First-principles data

Calculations on Pd3PtIn4 (Pm) with PET-MAD-S 1.6 (machine-learned potential) (remark: without LO-TO splitting) yield a highest-frequency Γ mode without LO–TO splitting of 185 cm^-1. With MACE-MPA-0 (machine-learned potential), we obtain for ZnGaAlS2O2 (C2) (-1% biaxial strain in the (001) plane) a lowest Γ-point phonon frequency excluding acoustic modes (imaginary reported as negative) of 92.87 cm^-1. Calculations on MoPt2Se4Te2 (C2/m) with rVV10 yield a ρ_calc of 8.020 g/cm^3, a mean nearest-neighbour (NN) spacing of 2.630 Å, a unit cell dimension a of 6.823 Å, a b-axis lattice constant of 11.55 Å, a c lattice constant of 5.569 Å and a lattice parameter β (conventional cell) of 93.72 deg. Calculations on Ba3NiO4 (R-3c) with PBEsol+SOC yield a net spin moment of 0.25 μB/atom. With PET-MAD-S 1.6+D3(BJ) (machine-learned potential), we obtain for ordered Sn1.5Si1.5Pb (P3m1) (+1% biaxial strain in the (10-10) plane) an atomic volume of 30.8 Å^3/atom. With PET-OMAD-S (machine-learned potential), we obtain for NbAg4 (I4/m) a lowest Γ-point phonon frequency excluding acoustic modes (imaginary reported as negative) of 117.1 cm^-1. Calculations on KAuSe (Pnma) with r2SCAN yield an average electronic part of the relative permittivity of 4.232 and a long-wavelength refractive index n∞ averaged over polarisation directions of 2.057. Calculations on Sr3Ga2O6 (I4/mmm) with PET-MAD-S 1.6+D3(BJ) (machine-learned potential) yield a bulk modulus B of 125 GPa. With BLYP, we obtain for silver(I,III) oxide (P4_2/mmc) a mean density of states in a window of roughly ±0.2 eV centred on EF of 0.465 states/eV per atom and an avg. Fermi velocity vF of 3.405 10⁵ m/s. With MACE-MPA-0 (machine-learned potential), we obtain for BaSr4N2Se2 (C2/m) (remark: without LO-TO splitting) a highest-frequency Γ mode without LO–TO splitting of 324 cm^-1. Calculations on Be2Zn3SSe4 (R3m) (at 6 GPa) with PBEsol yield a lowest Γ-point phonon frequency excluding acoustic modes (imaginary reported as negative) of 37.27 cm^-1, an average electronic part of the relative permittivity of 6.600, a long-wavelength refractive index n∞ averaged over polarisation directions of 2.569 and a birefringence (ne − no) of 0.026. With PET-OMat-S (machine-learned potential), we obtain for InB3PSb3 (Pmm2) (remark: without LO-TO splitting) a highest-frequency Γ mode without LO–TO splitting of 653 cm^-1.